Calculated properties

| Compound | Symmetry | Method | Result |
|---|---|---|---|
| Co3GeMn2 | Cmmm, orthorhombic | SevenNet-l3i5 (machine-learned potential) | maximum zone-centre phonon frequency ω_max of the modelled cell 281.5 cm⁻¹ |
| Cd4S3Se | P-43m, cubic | PBEsol | maximum zone-centre phonon frequency ω_max of the modelled cell 277.3 cm⁻¹; energy of mixing ΔE_mix (reference states: CdS and CdSe, both in space group F-43m) 4.499 meV per atom |